## dissociation step *Al(CH<sub>3</sub>)<sub>2</sub> → *Al(CH<sub>3</sub>) + *CH<sub>3</sub> on the (0001) facet of Co
harmonic transition-state theory on rev-vdW-DF2 results
remark: this method missed its lab check on barriers
log10(k<sub>f</sub>/s⁻¹) at 200 °C: 12.0
log10(k<sub>f</sub>/s⁻¹) at 300 °C: 12.1
log10(k<sub>f</sub>/s⁻¹) at 400 °C: 12.1
log10 of the reverse rate constant in s⁻¹ at 300 °C, per site at unit coverages: 7.5

## reaction SiH<sub>2</sub>I<sub>2</sub>* → SiH<sub>2</sub>I* + I* on Co/Si-terminated CoSi(100) precovered with 1.9 (Cp) per nm², 1.56 nm² cell
harmonic transition-state theory on RPBE//rev-vdW-DF2 results
remark: it may split as it lands; the barrier may be too high, as the path starts above the reactants' lowest state
log10(k<sub>f</sub>/s⁻¹) at 200 °C: 6.5
log10(k<sub>f</sub>/s⁻¹) at 300 °C: 7.5
log10(k<sub>f</sub>/s⁻¹) at 400 °C: 8.3

## adsorbed SiH<sub>4</sub> + adsorbed F → adsorbed SiH<sub>3</sub> + adsorbed HF on Si-terminated Mo<sub>5</sub>Si<sub>3</sub>(110)
harmonic transition-state theory on rev-vdW-DF2 results
remark: this method missed its lab check on barriers; only an estimate, as no saddle converged
log10 of the forward reaction rate per site in s⁻¹ at unit coverages and 200 °C: -1.3
log10 of the forward reaction rate per site in s⁻¹ at unit coverages and 300 °C: 1.3
log10 of the forward reaction rate per site in s⁻¹ at unit coverages and 400 °C: 3.0
log10 of the reverse rate constant in s⁻¹ at 300 °C, per site at unit coverages: 6.7

## reaction Ru(cyclo[C(CH2CH2)CHCHCHCH])(dmpd)* → Ru(dmpd)* + cyclo[C(CH2CH2)CHCHCHCH]* on Ru(10-11), dmpd: 2,4-dimethylpentadienyl
harmonic transition-state theory on optB88-vdW//rev-vdW-DF2 results
remark: the same calculation in rev-vdW-DF2 missed its lab check on barriers; an adsorbate's ring lies on the surface, and has nearly left its metal
log10(k<sub>f</sub>/s⁻¹) at 200 °C: 10.3
log10(k<sub>f</sub>/s⁻¹) at 300 °C: 10.8
log10(k<sub>f</sub>/s⁻¹) at 400 °C: 11.1

## SiClI<sub>3</sub>(a) → SiI<sub>3</sub>(a) + Cl(a) on CoSi<sub>2</sub>(110)-Co/Si
harmonic transition-state theory on r²SCAN+rVV10//rev-vdW-DF2 results
remark: the same calculation in rev-vdW-DF2 missed its lab check on barriers; a lower path, on which other bonds change too, may exist
log10(k<sub>f</sub>/s⁻¹) at 200 °C: 5.4
log10(k<sub>f</sub>/s⁻¹) at 300 °C: 6.7
log10(k<sub>f</sub>/s⁻¹) at 400 °C: 7.7
log10 of the reverse rate constant in s⁻¹ at 300 °C, per site at unit coverages: -4.4
common logarithm of the reaction probability per molecule striking the surface from the gas at 300 °C: -0.3

## dissociation step Mo(NH<sub>3</sub>)(PF<sub>3</sub>)(ad) → Mo(NH<sub>3</sub>)(ad) + PF<sub>3</sub>(ad) on β-Mo<sub>2</sub>N(001) with mixed Mo/N termination
harmonic transition-state theory on RPBE//rev-vdW-DF2 results
remark: only an estimate, as no saddle converged
log10(k<sub>f</sub>/s⁻¹) at 200 °C: 11.9
log10(k<sub>f</sub>/s⁻¹) at 300 °C: 11.9
log10(k<sub>f</sub>/s⁻¹) at 400 °C: 12.0
log10 of the reverse rate constant in s⁻¹ at 300 °C, per site at unit coverages: 10.5

## the reaction CH2CHCHCH* → CHCHCHCH* + H* on Hf/N-terminated HfN(100)
harmonic transition-state theory on r²SCAN+rVV10//rev-vdW-DF2 results
remark: the same calculation in rev-vdW-DF2 missed its lab check on barriers
log10(k<sub>f</sub>/s⁻¹) at 200 °C: 2.7
log10(k<sub>f</sub>/s⁻¹) at 300 °C: 4.5
log10(k<sub>f</sub>/s⁻¹) at 400 °C: 5.7
log10 of the reverse rate constant in s⁻¹ at 300 °C, per site at unit coverages: 4.0

## the reaction ScCp2Cl* + Si* → ScCp2* + SiCl* on Sc/Si-terminated ScSi(010) (axes c < a < b)
harmonic transition-state theory on rev-vdW-DF2 results
remark: this method missed its lab check on barriers; no saddle, and the path may rise further
log10 of the forward reaction rate per site in s⁻¹ at unit coverages and 200 °C: -13.5
log10 of the forward reaction rate per site in s⁻¹ at unit coverages and 300 °C: -8.9
log10 of the forward reaction rate per site in s⁻¹ at unit coverages and 400 °C: -5.7